Computed values

La3Ni2B2N3 in I4/mmm, (114) surface, no spin / r²SCAN / WF: 2.19 eV
Al2AsSe(2 1 1) surface in P4/mmm, #123 / r²SCAN / WF: 4.53 eV
Ta2NiP(1 0 0) surface in P21/m, #11, NM calculation / r²SCAN / WF: 4.43 eV
1T-rhodium ditelluride(0001) surface / rev-vdW-DF2 / WF: 5.18 eV
Sc4ZrN4(3 1 0) surface in I4/m, #87 / r²SCAN / WF: 2.52 eV
Nb5GaSn2(1 1 1) surface in I4/mcm, #140 / r²SCAN+rVV10 / WF: 4.18 eV
Nb2B3 in Cmcm, (151) surface / r²SCAN / WF: 3.91 eV
YZr3N4 in Cmmm, (201) surface / r²SCAN / WF: 1.83 eV